r2SCAN gives the Cd_Ga defect in luzonite-type Ga₀.₇₅Al₀.₂₅As (an ordered alloy) a QTAIM charge of the Cd atom with the defect in the -1 charge state of 0.52 e. HSE06 predicts that Sb on Si's site near the interface of SiO2 on Si(001) (model 3) (1.2 Å into the amorphous SiO2 from interface 2, at a site bonded to 4 O) (remark: one site in one model; includes a wider rearrangement of the stack; not converged with the cell's size; this method missed its lab check) has an ε_vert(+1→0) − E_V(Si) of 0.76 eV, a lattice relaxation energy following the vertical +1 → 0 transition of 0.28 eV, an ε_vert(0→+1) − E_V(Si) of 0.07 eV, a lattice relaxation energy following the vertical 0 → +1 transition of 0.41 eV and a mass-weighted distortion ΔQ (+1/0) of 3.7 amu^½ Å. r2SCAN predicts that Bi on N's site in NbN (P-6m2) (remark: not checked against measurements) has a defect formation energy of dissolved Bi, chemical potentials set by bulk Bi and N₂ of 12.79 eV. r2SCAN predicts that an H atom (of a hydroxyl; nearest O at 1.039 and 1.48 Å; its O has Zn at 2.06 Å (which has 4 O), In at 2.08 Å (5 O), Zn at 2.26 Å (5 O)) at an O vacancy holding two H (charge +2; as one H on metal and a hydroxyl; the missing O was bonded to 3 In and 1 Zn; nearest metals In at 2.0 Å, Zn at 2.3 Å, In at 2.4 Å, In at 2.8 Å and Zn at 2.8 Å) in amorphous mixed oxide of indium, gallium and zinc in the atomic proportions 2:1:3 (remark: such values missed their lab check, which had only other elements; a learned potential made the glass) has a ²H quadrupole coupling constant C_Q of 0.120 MHz and an EFG asymmetry parameter η of 0.13. LAK on r2SCAN geometries predicts that an In atom (bonded to 5 O; 3.33 Å from the defect) at interstitial H (charge -1; as H on metal; nearest metals In at 2.0 Å, In at 2.1 Å, In at 2.4 Å, In at 2.8 Å and In at 3.3 Å) in a-In₂O₃ (remark: such values missed their lab check, which had only other elements; a learned potential made the glass; usually not the lowest form at this charge) has a ¹¹⁵In quadrupole coupling C_Q (eQV_zz/h) of 210 MHz. r2SCAN on HSE06 geometries gives the Tc_Al defect in α-aluminum oxide (charge +2, spin 1, about C1 symmetry, nucleus: O with 1 Tc at 1.85 Å and 3 Al at 1.90 to 2.12 Å, 1.85 Å from the atom with the most spin) (remark: in a test radical the isotropic part was over 25% off the all-electron value) an a_iso(¹⁷O) of -3.16 MHz and an anisotropic ¹⁷O hyperfine coupling constant b (A∥ = a + 2b) of -7.01 MHz. HSE06 on r2SCAN geometries gives an O atom (bonded to 2 In and 2 Ga; 2.86 Å from the defect) at interstitial H (charge -1; as H on metal; nearest metals In at 1.8 Å, In at 2.1 Å, Ga at 2.7 Å, In at 3.2 Å and Ga at 3.4 Å) in amorphous indium-gallium oxide (1:1 In:Ga) (remark: such values missed their lab check; a learned potential made the glass; usually not the lowest form at this charge; includes a lasting rearrangement of the glass; the sign means little, as η is near 1) a ¹⁷O QCC (C_Q) of 2.09 MHz. HSE06 on r2SCAN geometries gives the nearest metal to an H on metal at an O vacancy holding one H (charge -1; with two electrons trapped on metals) in amorphous mixed oxide of indium, gallium and zinc in the atomic proportions 2:1:2 (remark: such values missed their lab check; a learned potential made the glass; most sites may ionize in a larger cell; some sites include a lasting rearrangement of the glass; most sites are probably less stable than at charge +1) a mean absolute ⁷¹Ga NQCC (C_Q) across 7 sites where that atom is Ga of 20.3 MHz, a minimum magnitude of C_Q(⁷¹Ga) over 7 such Ga sites of 12.6 MHz, a max abs(C_Q) of ⁷¹Ga for 7 sites with Ga as that atom of 26.8 MHz, a 1σ dispersion of the absolute quadrupole coupling constant C_Q of gallium-71 over 7 sites occupied by gallium of 4.8 MHz, a site-averaged size of the nuclear quadrupole coupling constant C_Q of ⁷¹Ga over 4 sites with 3 O and 1 H neighbors of 21.2 MHz and a site-averaged size of the nuclear quadrupole coupling constant C_Q of ⁷¹Ga over 3 sites with 4 O and 1 H neighbors of 19.2 MHz.